Computed values

Task: estimate the r2SCAN+rVV10 result for half-Heusler LiMgSb.
Answer: theoretical density 3.52 g/cm³, E_compound − E_competing phases -87 meV/atom and energy of cohesion 2.76 eV per atom

Task: estimate the DFT (PBE) result for Ni2MoGa in I4/mmm.
Answer: theoretical density 9.09 g/cm³, E_compound − E_competing phases 184 meV/atom, energy of cohesion 4.68 eV per atom and total DOS at the Fermi energy 0.99 per eV per atom

Q: What does r2SCAN+U give for KMnVO4 in Cmcm?
A: The theoretical density is 3.58 g/cm³ and the E_compound − E_competing phases is 51 meV/atom.

Task: estimate the DFT (PBE) result for RbTaB2O6 in Cm.
Answer: theoretical density 4.31 g/cm³ and energy of cohesion 6.60 eV per atom

Task: estimate the r2SCAN meta-GGA result for ordered Zr0.2Ti0.8N in I4/m.
Answer: theoretical density 5.82 g/cm³, energy of cohesion 6.73 eV per atom and total DOS at the Fermi energy 0.431 per eV per atom

Task: estimate the r2SCAN+rVV10 result for Na2CaSb2 in P4/mbm.
Answer: theoretical density 3.55 g/cm³, E_compound − E_competing phases 140 meV/atom and energy of cohesion 2.63 eV per atom

Task: estimate the r2SCAN meta-GGA result for FeCo2Ni in Fm-3m.
Answer: theoretical density 8.70 g/cm³, E_compound − E_competing phases 99 meV/atom, energy of cohesion 4.72 eV per atom and total DOS at the Fermi energy 0.68 per eV per atom

Q: What does r2SCAN+rVV10 give for CsCuUTe3 in Cmcm?
A: The theoretical density is 6.52 g/cm³, the E_compound − E_competing phases is -67 meV/atom and the energy of cohesion is 4.04 eV per atom.

Q: What does r2SCAN meta-GGA give for BaCdAu2(CN)6 in C2/m?
A: The theoretical density is 3.99 g/cm³ and the energy of cohesion is 5.17 eV per atom.

Task: estimate the DFT (PBE) result for Ti2W2Os2Si3 in Ima2.
Answer: theoretical density 11.76 g/cm³, energy of cohesion 6.97 eV per atom and total DOS at the Fermi energy 0.24 per eV per atom

Task: estimate the r2SCAN meta-GGA result for TlGa2F7 in I4/mmm.
Answer: theoretical density 6.43 g/cm³ and energy of cohesion 3.92 eV per atom

Q: What does r2SCAN+rVV10 give for KPo in P6_3/mmc?
A: The theoretical density is 4.67 g/cm³, the E_compound − E_competing phases is 38 meV/atom, the energy of cohesion is 2.53 eV per atom and the total DOS at the Fermi energy is 0.57 per eV per atom.

Q: What does r2SCAN+rVV10 give for Pb2OBrCl in Cmme?
A: The theoretical density is 7.10 g/cm³, the E_compound − E_competing phases is 35 meV/atom and the energy of cohesion is 3.66 eV per atom.

In experiments on Hg(CN)2 (I-42d), the density is 4.003 g/cm³ (single crystal, 295 K, printed as specific gravity).
Task: estimate the r2SCAN+rVV10 result for Hg(CN)2 in I-42d.
Answer: theoretical density 4.28 g/cm³, E_compound − E_competing phases 585 meV/atom and energy of cohesion 4.58 eV per atom

Q: What does r2SCAN meta-GGA give for ScFe2Si2 in I4/mmm?
A: The theoretical density is 4.92 g/cm³, the energy of cohesion is 5.08 eV per atom and the total DOS at the Fermi energy is 0.349 per eV per atom.

Task: estimate the r2SCAN meta-GGA result for HfNiGa in P6_3/mmc (non-spin-polarized).
Answer: theoretical density 11.03 g/cm³, energy of cohesion 5.19 eV per atom and total DOS at the Fermi energy 0.76 per eV per atom

Task: estimate the DFT (PBE) result for TiCrP in P-62m.
Answer: theoretical density 5.66 g/cm³, E_compound − E_competing phases -151 meV/atom, energy of cohesion 5.26 eV per atom and total DOS at the Fermi energy 0.58 per eV per atom

Task: estimate the r2SCAN meta-GGA result for Ba3NbN3 in P6_3/m.
Answer: theoretical density 5.27 g/cm³, E_compound − E_competing phases 146 meV/atom and energy of cohesion 4.78 eV per atom

Q: What does r2SCAN meta-GGA give for silver chromium diselenide (AgCrSe2) in R3m?
A: The theoretical density is 6.46 g/cm³, the E_compound − E_competing phases is 31 meV/atom and the energy of cohesion is 3.40 eV per atom.

Q: What does r2SCAN+rVV10 give for FeSb2Se4 in C2/m?
A: The theoretical density is 5.75 g/cm³, the E_compound − E_competing phases is 39 meV/atom and the energy of cohesion is 3.32 eV per atom.

Task: estimate the r2SCAN+U result for LiMnVO4 in I-4.
Answer: theoretical density 3.09 g/cm³ and E_compound − E_competing phases 65 meV/atom

When Cs2NaLaCl6 (elpasolite, Fm-3m) is measured, the density is 3.26 g/cm³ (single crystal, Ce-doped).
Task: estimate the r2SCAN+rVV10 result for elpasolite cesium sodium lanthanum chloride.
Answer: theoretical density 3.29 g/cm³, E_compound − E_competing phases 17 meV/atom and energy of cohesion 4.01 eV per atom

Task: estimate the r2SCAN+U result for Li3Ni2MnO6 in C2.
Answer: theoretical density 4.79 g/cm³ and E_compound − E_competing phases 28 meV/atom

In the lab, YCrO3 (Pnma) shows a density of 5780 kg/m³.
Q: What does r2SCAN+U give for YCrO3 in Pnma?
A: The theoretical density is 5.73 g/cm³ and the E_compound − E_competing phases is -59 meV/atom.

Task: estimate the r2SCAN+rVV10 result for CsMgMn3As3 in Pma2.
Answer: theoretical density 4.72 g/cm³, E_compound − E_competing phases 15 meV/atom and energy of cohesion 3.40 eV per atom

Q: What does DFT (PBE) give for MgNiBN in P4/nmm?
A: The theoretical density is 4.39 g/cm³, the E_compound − E_competing phases is 104 meV/atom, the energy of cohesion is 5.07 eV per atom and the total DOS at the Fermi energy is 0.14 per eV per atom.

Task: estimate the r2SCAN+U result for PbFe2Si2O8 in P-3.
Answer: theoretical density 4.36 g/cm³ and E_compound − E_competing phases 54 meV/atom

Task: estimate the DFT (PBE) result for Pt4Sn in Cmmm.
Answer: theoretical density 18.08 g/cm³, E_compound − E_competing phases 26 meV/atom, energy of cohesion 5.33 eV per atom and total DOS at the Fermi energy 0.97 per eV per atom

Q: What does r2SCAN meta-GGA give for Sc3Hg4Si in Immm?
A: The theoretical density is 9.16 g/cm³, the E_compound − E_competing phases is 148 meV/atom, the energy of cohesion is 2.66 eV per atom and the total DOS at the Fermi energy is 0.48 per eV per atom.

Task: estimate the DFT (PBE) result for Ta2ReB2 in P4/mbm.
Answer: theoretical density 15.70 g/cm³, E_compound − E_competing phases -40 meV/atom, energy of cohesion 8.02 eV per atom and total DOS at the Fermi energy 0.33 per eV per atom

Q: What does r2SCAN meta-GGA give for WMo2Si6 in I4/mmm?
A: The theoretical density is 7.51 g/cm³, the E_compound − E_competing phases is 0 meV/atom, the energy of cohesion is 5.67 eV per atom and the total DOS at the Fermi energy is 0.07 per eV per atom.

Experimentally, W (Im-3m) has a density of 19 g/cm³ (drawn) and a cohesive energy of 200 kcal/mol (bcc).
Q: What does DFT (PBE) give for bcc wolfram?
A: The theoretical density is 18.92 g/cm³, the E_compound − E_competing phases is -1 meV/atom, the energy of cohesion is 8.40 eV per atom and the total DOS at the Fermi energy is 0.43 per eV per atom.